Q: What does ωB97X-D3(BJ) give for gaseous IrS2 (name: iridium disulfide)?
A: The central atom–ligand distance d(Ir–S) is 2.042 Å and the S-Ir-S bond angle is 122 °.

Q: What does ωB97X-D3(BJ) give for gaseous IrS3⁻ (triplet, anion of: iridium trisulfide)?
A: The central atom–ligand distance d(Ir–S) is 2.097 Å and the S-Ir-S bond angle is 120 °.